First-principles data

With ωB97M-V//ωB97X-D3(BJ), we obtain for the gas-phase dissociation ZnEt(OH)⁺ → Zn(OH)⁺ + C2H5 (remark: not checked against measurements) a reaction energy for dissociation at 0 K of 2.29 eV. Calculations on the gas-phase dissociation Ru(acac)(cod)⁻ → Ru(acac)⁻ + cod (acac: acetylacetonato, cod: 1,5-cyclooctadiene) with ωB97M-V//ωB97X-D3(BJ) (remark: not checked against measurements) yield a reaction energy for dissociation at 0 K of 4.22 eV. With ωB97M-V//ωB97X-D3(BJ), we obtain for the gas-phase dissociation HfMe4⁺ → HfMe3⁺ + CH3 (remark: not checked against measurements) a reaction energy for dissociation at 0 K of 0.97 eV. Calculations on the gas-phase dissociation ZnEt(CF3)⁻ → Zn(CF3) + C2H5⁻ with ωB97M-V//ωB97X-D3(BJ) (remark: not checked against measurements) yield a reaction energy for dissociation at 0 K of 3.35 eV. Calculations on the gas-phase dissociation WOCl4(NCMe)⁻ (in loosely held pieces) → WCl4(NCMe) + O⁻ (NCMe: acetonitrile) with ωB97M-V//ωB97X-D3(BJ) (remark: not checked against measurements) yield a reaction energy for dissociation at 0 K of 7.64 eV. With ωB97M-V//ωB97X-D3(BJ), we obtain for the gas-phase dissociation HfF(NMe2)2⁺ → HfF(NMe2) + NMe2⁺ (remark: not checked against measurements; a ground state's spin is unsure; the ion is taken intact, though it has a lower isomer) a reaction energy for dissociation at 0 K of 6.58 eV. With ωB97M-V//ωB97X-D3(BJ), we obtain for the gas-phase dissociation SnMe2(iPr)⁺ → SnMe2 + iPr⁺ (remark: not checked against measurements) a reaction energy for dissociation at 0 K of 2.37 eV. With ωB97M-V//ωB97X-D3(BJ), we obtain for the gas-phase dissociation AlMe(vinyl)⁺ → AlMe⁺ + C2H3 (remark: not checked against measurements) a reaction energy for dissociation at 0 K of 3.80 eV. Calculations on the unimolecular decomposition SiHClBr2⁻ → Br + SiHClBr⁻ in vacuum with ωB97M-V//ωB97X-D3(BJ) (remark: not checked against measurements) yield a reaction energy for dissociation at 0 K of 2.20 eV. With ωB97M-V//ωB97X-D3(BJ), we obtain for Mn(OH)(CO)3⁺ → Mn(OH)(CO)2⁺ + CO (gas phase) (remark: not checked against measurements; far from the other functionals) a reaction energy for dissociation at 0 K of 0.64 eV. Calculations on the gas-phase dissociation SiCl4(NHMe2)⁺ (in loosely held pieces) → SiCl3(NHMe2)⁺ + Cl with ωB97M-V//ωB97X-D3(BJ) (remark: not checked against measurements) yield a reaction energy for dissociation at 0 K of 1.16 eV. With ωB97M-V//ωB97X-D3(BJ), we obtain for the gas-phase dissociation TiCl3(acac)⁻ → TiCl3 + acac⁻ (acac: acetylacetonato) (remark: not checked against measurements; far from the other functionals) a reaction energy for dissociation at 0 K of 3.43 eV.